Calculated properties

## MnFe5Al6(0 0 1) surface (space group P4/mmm)
r2SCAN results
surface energy: 2.34 J/m2

## Cu(BF4)F(0 1 0) surface (space group C2/c)
r2SCAN results
surface energy: 0.25 J/m2

## TaMn2Pd9 (space group I4/mmm), (118) surface
r2SCAN results
surface energy: 1.65 J/m2

## TaMo4 (space group I4/mmm), (114) surface
r2SCAN results
surface energy: 3.31 J/m2